formula  symmetry  case  method  result
InAl7N2P6  Pmm2  -2.4% uniaxial strain along [010]  GFN1-xTB (tight binding)  strain energy 3.240 meV per atom; σ (uniaxial, tension positive) -2.176 GPa
KBe<sub>2</sub>BO<sub>3</sub>F<sub>2</sub>  R-3c, #167  +6.75% shear strain between [11-20] and [0001]  r2SCAN  strain energy 3.729 meV per atom; σ<sub>shear</sub> 1.513 GPa
SrNiCuAu  Pm  +1% biaxial strain in the (100) plane, other dimensions held  PET-OMat-S (machine-learned potential)  strain energy 1.914 meV per atom; direction-averaged in-plane stress σ<sub>ip</sub> (positive for tension) 1.415 GPa
SrAl<sub>2</sub>O<sub>4</sub>  P2<sub>1</sub>, #4  -1.5% biaxial strain in the (010) plane  rigid-ion Morse (force field)  strain energy 2.455 meV per atom; direction-averaged in-plane stress σ<sub>ip</sub> (positive for tension) -1.979 GPa